DFT results

When EtOH adsorbed on dried amorphous SiO2, with strained, exposed Si and 1.4 free OH per nm² (molecularly adsorbed at 0.69 per nm²) is calculated with r2SCAN+rVV10 (remark: this method missed its lab check; one small patch, and a learned potential made the glass; the surface is metastable, as it has a lower form), the binding energy to the surface (negative if bound) is -1.47 eV.